Calculated properties

According to rVV10, Ge6SSeTe4 [P3m1] (-3% (0001) biaxial strain, out-of-plane dimension fixed) has a lowest optical phonon at the zone centre (negative if imaginary) of 33.24 cm⁻¹.
At the GAM level, LaCu3Al2 [P6/mmm] shows a volume of 17.3 Å³ per atom.